Simulation summary

When a complex of a substitutional Ga dopant and a C interstitial (Ga_Si–C_i) in diamond cubic elemental silicon in Fd-3m (charge -1, Cs symmetry, local vibrational mode: the highest of 3) is calculated with HSE06 at r²SCAN's lattice, the harmonic vibrational frequency (64-site supercell, single k-point) is 1099 cm-1. When the band of the bend of OH bonded to two Hf (the 2nd highest in wavenumber of 5 such; one mode per cell) at the reacting site after the step O-HfCl3* + H2O → O-HfCl2(OH)* + HCl (earlier: HfCl4 binds at O-H and loses Cl as HCl) on (-111) facet of monoclinic HfO2 hydroxylated to 2.3 terminal and 2.3 bridging OH sites per nm² (cell area 1.3 nm²) is calculated with r²SCAN+rVV10 (remark: such values missed their lab check in r2SCAN+rVV10; the product may have lower forms), the harmonic vibrational frequency is 775 cm-1. We ran r²SCAN+rVV10 on the band of the O-H stretch of OH bonded to Hf (the 3rd highest in wavenumber of 3 such; one mode per cell) at the reacting site before the step Hf-O-H* + SiCl4 → Hf-O-SiCl3* + HCl (earlier: HfCl4 binds at O-H and loses Cl as HCl, then H2O replaces the grafted group's Cl with OH, releasing HCl (three times)) on (101) surface of α-cristobalite SiO2 with 4.9 Q³ silanols/nm² (cell area 1.6 nm²) (remark: such values missed their lab check in r2SCAN+rVV10) and found that its harmonic vibrational frequency is 3807 cm-1, its anharmonic frequency (Morse estimate) is 3623 cm-1 and its harmonic frequency of the deuterated isotopologue (D replacing H) is 2771 cm-1. When a complex of a H interstitial and an O interstitial (H_i–O_i) in beta-trisilicon tetranitride (charge +1, C1 symmetry, local vibrational mode: the highest of 2, mainly a stretch of O-H) is calculated with PBEsol at r²SCAN's lattice, the harmonic frequency is 3245 cm-1. We ran DFT-r2SCAN on a complex of an O vacancy and a H interstitial (V_O–H_i) in indium gallium zinc oxide in P2/m (Ga and Zn ordered in rows, charge +1, Cs symmetry, local vibrational mode: the 2nd highest of 3) and found that its harmonic frequency is 925 cm-1 and its harmonic vibrational frequency (84-site supercell, single k-point) is 923 cm-1. We ran rev-vdW-DF2 on the band of the scissor of NH2 bonded to Al (6 modes per cell) on AlN(10-10) with 1 ML NH2 atop surface Al and 1 ML H atop surface N (one per site) (cell area 0.9 nm²) and found that its harmonic vibrational frequency (intensity-weighted average) is 1518 cm-1. We ran DFT-PBEsol on the band of the bend of SiH bonded to two C and Si (the lower in wavenumber of 2 such; one mode per cell) at the reacting site before the step CH3(g) + H* → CH4(g) (at a surface Si atom) on H-covered 3C-SiC(001)-2×1 (cell area 1.5 nm²) (remark: less sure, as it couples to atoms that were held) and found that its harmonic vibrational frequency is 616 cm-1. We ran rev-vdW-DF2 on the band of the bend of OH bonded to two Al (the lower in wavenumber of 2 such; 2 modes per cell) at the reacting site before the step O-H* + SiH2Cl2 → O-SiH2Cl* + HCl on hydroxylated α-Al2O3(0001), with 15.3 bridging OH per nm² (1.4 nm² cell) (remark: such values missed their lab check in r2SCAN+rVV10; less sure, as it couples to atoms that were held) and found that its harmonic vibrational frequency (intensity-weighted average) is 778 cm-1. We ran rev-vdW-DF2 on the band of the antisymmetric deformation of GeH3 bonded to Ge (2 modes per cell) at the reacting site after the step GeH4(g) → GeH3* + H* (at two bonded surface atoms (bare Ge and bare Ge)) on otherwise H-covered Ge(110) (1.4 nm² cell) (remark: the product may have lower forms) and found that its harmonic vibrational frequency (intensity-weighted average) is 839 cm-1. When gaseous GaClBr2⁺ (doublet, cation of: dibromochlorogallium) is calculated with ωB97X-D3(BJ), the harmonic vibrational wavenumber (mode 1 of 6, in increasing order) is 81 cm-1, the harmonic vibrational wavenumber (mode 2 of 6, in increasing order) is 103 cm-1, the harmonic vibrational wavenumber (mode 3 of 6, in increasing order) is 127 cm-1, the harmonic vibrational wavenumber (mode 4 of 6, in increasing order) is 231 cm-1, the harmonic vibrational wavenumber (mode 5 of 6, in increasing order) is 288 cm-1 and the harmonic vibrational wavenumber (mode 6 of 6, in increasing order) is 537 cm-1. When a complex of Zn substituting for Ga and a H interstitial (Zn_Ga–H_i) in hexagonal gallium mononitride (charge 0, C3v symmetry, local vibrational mode: the highest of 3, mainly a stretch of N-H) is calculated with HSE06 at r²SCAN's lattice, the harmonic frequency is 3621 cm-1. When gaseous WOBr⁺ (triplet, cation of: bromooxotungsten) is calculated with ωB97X-D3(BJ), the harmonic vibrational wavenumber (mode 1 of 3, in increasing order) is 191 cm-1, the harmonic vibrational wavenumber (mode 2 of 3, in increasing order) is 328 cm-1 and the harmonic vibrational wavenumber (mode 3 of 3, in increasing order) is 1145 cm-1.